formula  symmetry  case  theory  lattice constant a [Å]  lattice constant b [Å]  lattice constant c [Å]  density [g/cm³]  mean distance to the nearest neighbour [Å]  shortest distance from Si to its first shell of neighbours [Å]
SiGe  P2/c  +1.5% biaxial strain in the (001) plane  DFT (PBE)  2.814  7.227  3.765  4.715  2.544  2.477